According to SevenNet-l3i5 (machine-learned potential), the neutral point defect V_Si (site 2 of 14) in GeSi14C in P3m1 (relative to the pure elements, supercell of 48 atoms) has a formation energy E_f of 2.04 eV.

According to PBE, the point defect Bi_Te in MoSTe in P-3m1 (1 out of 8) (remark: doubtful: it includes the strain energy of another functional's geometry) has a substitutional energy of 1.06 eV.

According to PBEsol, PdSbSe in P213 has a density of states N(E) averaged over approximately E_F ± 0.4 eV of 0.400 states/eV per atom.

According to AM05, the (100) surface of Pt-In-Ga compound Pt3In5Ga in I-4m2 (6.8 Å thick layer) (remark: doubtful: it includes the strain energy of another functional's geometry) has a surface formation energy of 0.99 J m⁻².

According to MS2, the Cs-Ba-Na compound Cs4Ba5Na3 in Amm2 (remark: doubtful: it includes the strain energy of another functional's geometry) has an energy relative to the composition-weighted average of CsBa2 and CsNa2 in their P63/mmc forms of 30.79 meV atom⁻¹.

According to PBEsol, the (100) surface of Mn2Sb in P4/nmm (3.9 Å film) (remark: not the ground state) has a maximum local spin moment of 3.149 μ_B.

In experiments on bulk Si3N4 (amorphous), the band gap is 5.0 eV (298 K). At the LDA level, the (0001) surface of beta-Si3N4 in P63/m (7.3 Å film) shows a calculated band gap of 1.84 eV.

According to AM05, the RbNaHI (110) surface in P4mm (9.2 Å thick layer) has an IP of 4.15 eV.

According to PBE, the (11-20) surface of Y3AlN4 (yttrium aluminum nitride) in R-3m (5.0 Å thick layer) has an E_vac − E_CBM of 2.80 eV.

According to MACE-MPA-0 (machine-learned potential), a neutral Cu vacancy in Li2CuO2 in Immm (25-atom cell, from the pure elements) has a formation energy E_f of 1.52 eV.

According to PBEsol, BaSrMn2O6 (barium strontium manganese oxide) in P-6m2 (remark: not the ground state; doubtful: the cell and its end members may not have kept one structure) has an energy relative to the composition-weighted average of BaMnO3 and SrMnO3 in their P63/mmc forms of 11.54 meV atom⁻¹.

According to MACE-MPA-0 (machine-learned potential), the m-hafnium oxide (001) surface (10.3 Å thick layer) has a surface formation energy of 1.19 J m⁻².

At the HSEsol level, a sheet of GeSSe in P3m1 (1 layer) (remark: doubtful) shows an E_vac − E_CBM of 5.42 eV.

At the PET-OMAD-S (machine-learned potential) level, the neutral point defect B_i in cubic Laves phase CaIr2 (Ca-rich environment, 24 atoms per supercell) shows a formation energy E_f of 1.26 eV.

At the rev-vdW-DF2 level, a freestanding sheet of Sn2S3Se in Pm (2 monolayers) (remark: doubtful) shows an E_vac − E_CBM of 5.89 eV.

According to LDA+SOC, the (010) surface of Ta-W-Mo compound Ta2W2Mo in Cm (9.0 Å thick layer) has a density of states N(E) averaged over approximately E_F ± 0.2 eV of 0.757 states/eV per atom.